{"formula": "Mo2TiTe6", "sg": "C2/m", "xc": "r2SCAN+rVV10", "energy of formation [eV/atom]": -0.41}
{"formula": "AuRb", "sg": "Pm-3m", "xc": "r²SCAN", "energy of formation [eV/atom]": -0.30}
{"formula": "FeNbO4", "sg": "Pbcn", "xc": "r2SCAN+U", "energy of formation [eV/atom]": -2.46}
{"formula": "IrBa6O2", "sg": "C2/c", "xc": "r2SCAN+rVV10", "energy of formation [eV/atom]": -1.28}
{"formula": "PF3", "sg": "P213", "xc": "optB86b-vdW", "energy of formation [eV/atom]": -2.40}
{"formula": "ordered K2.5Na0.5Ni2O4", "sg": "Amm2", "xc": "r2SCAN+U", "energy of formation [eV/atom]": -1.32}
{"formula": "TmGaSi", "sg": "P-6m2", "xc": "r²SCAN", "energy of formation [eV/atom]": -0.64}
{"formula": "CoNi8", "sg": "I4/mmm", "xc": "r²SCAN", "energy of formation [eV/atom]": -0.01}
{"formula": "SnBaO2", "sg": "P21/c", "xc": "r²SCAN", "energy of formation [eV/atom]": -2.20}
{"formula": "TaCr2Y4SbO14", "sg": "C2/m", "xc": "r2SCAN+U", "energy of formation [eV/atom]": -3.19}
{"formula": "Ba5O4", "sg": "I4/m", "xc": "r2SCAN+rVV10", "energy of formation [eV/atom]": -2.45}
{"formula": "Y2Lu2C3", "sg": "I213", "xc": "r²SCAN", "energy of formation [eV/atom]": -0.43}
{"formula": "Ni3DyLaP3O", "sg": "P4/nmm", "xc": "r²SCAN", "energy of formation [eV/atom]": -1.54}
{"formula": "ordered Rb0.5Na0.5AlC2N4", "sg": "P21212", "xc": "r2SCANh", "energy of formation [eV/atom]": -0.56}
{"formula": "K5CuO4", "sg": "P212121", "xc": "r2SCAN+U", "energy of formation [eV/atom]": -1.15}
{"formula": "InBe2LiTe4", "sg": "I-42m", "xc": "HSE", "energy of formation [eV/atom]": -0.58}
{"formula": "Al2Ru2LaB", "sg": "P4/mmm", "xc": "r²SCAN", "energy of formation [eV/atom]": -0.69}
{"formula": "Be2SnGeP4", "sg": "I-4", "xc": "r²SCAN", "energy of formation [eV/atom]": -0.30}
{"formula": "MgCaSi2As4", "sg": "I-4", "xc": "r²SCAN", "energy of formation [eV/atom]": -0.51}
{"formula": "AlTlGeSiO6", "sg": "I41/a", "xc": "r²SCAN", "energy of formation [eV/atom]": -2.42}
{"formula": "Sc2TaPt9", "sg": "P4/mmm", "xc": "r²SCAN", "energy of formation [eV/atom]": -1.02}
{"formula": "GeO2", "sg": "Pbca", "xc": "HSEsol", "energy of formation [eV/atom]": -1.76, "measured": "GeO2 (phase not stated): formation enthalpy -580 kJ/mol, or -2.004 eV/atom (298 K)"}
{"formula": "RbGaSi7P2", "sg": "P21/m", "xc": "HSE", "energy of formation [eV/atom]": -0.18}
{"formula": "Al2C", "sg": "R-3m", "xc": "r2SCAN+D4", "energy of formation [eV/atom]": -0.03}